First-principles data

Compound, Case, Method, Remark, Stable charge across the gap of β-Ga2O3 [e]
Mg on Ga's site with added H near the interface of amorphous Al2O3 on β-Ga2O3(-201), 2.2 Å into the β-Ga2O3 from interface 1, r²SCAN, one site in one model; shallow levels aren't counted; its depth differs with its charge, 0.00